DFT results

vanadium disilicide (VSi2) (#180), randomly placed interstitial O atoms, 3.2 per 100 lattice sites, begun with parallel moments; PBEsol (remark: the interstitials may not be on their most stable site); rough share of the projected density of states at the Fermi level (on V): 92 %; rough share of the projected density of states at the Fermi level (on Si): 7 %; rough share of the projected density of states at the Fermi level (on O): 1 %
zirconium trialuminide (Al3Zr) (#139), randomly placed Cl atoms on Zr sites, D023 structure, 5.8 per 100 lattice sites, or 23% of the Zr sites; r2SCAN on PBEsol geometries (remark: many defects may have changed form on relaxing); rough share of the projected density of states at the Fermi level (on Zr): 61 %; rough share of the projected density of states at the Fermi level (on Al): 35 %; rough share of the projected density of states at the Fermi level (on Cl): 4 %
amorphous Ni36Al54N10, melt-quenched; r2SCAN on PBEsol geometries (remark: a learned potential made the glass); rough share of the projected density of states at the Fermi level (on Ni): 83 %; rough share of the projected density of states at the Fermi level (on Al): 14 %; rough share of the projected density of states at the Fermi level (on N): 4 %
NiSi (Pnma), randomly placed Nb atoms on Ni sites, 6.2 per 100 lattice sites, or 12% of the Ni sites; r2SCAN on PBEsol geometries (remark: a cell changed shape, which a film might not allow; not fully relaxed); rough share of the projected density of states at the Fermi level (on Ni): 64 %; rough share of the projected density of states at the Fermi level (on Si): 15 %; rough share of the projected density of states at the Fermi level (on Nb): 20 %
Ni30Al45O25 in the amorphous state, melt-quenched; r2SCAN on PBEsol geometries (remark: its elements have begun to separate, so it may depend on the cell's size; a learned potential made the glass); rough share of the projected density of states at the Fermi level (on Ni): 88 %; rough share of the projected density of states at the Fermi level (on Al): 9 %; rough share of the projected density of states at the Fermi level (on O): 3 %
elemental ruthenium (Ru) (#194), randomly placed Mg atoms on Ru sites, 12.0 per 100 lattice sites; r2SCAN on PBEsol geometries; rough share of the projected density of states at the Fermi level (on Ru): 100 %; rough share of the projected density of states at the Fermi level (on Mg): 0.0 %
CuAl2 (I4/mcm), randomly placed Zr atoms on Al sites, 6.2 per 100 lattice sites, or 9% of the Al sites; r2SCAN on PBEsol geometries (remark: many defects may have changed form on relaxing; not fully relaxed); rough share of the projected density of states at the Fermi level (on Cu): 45 %; rough share of the projected density of states at the Fermi level (on Al): 30 %; rough share of the projected density of states at the Fermi level (on Zr): 25 %
Ta (Im-3m), randomly placed Sn atoms on Ta sites, 6.0 per 100 lattice sites; r2SCAN on PBEsol geometries; rough share of the projected density of states at the Fermi level (on Ta): 99 %; rough share of the projected density of states at the Fermi level (on Sn): 1 %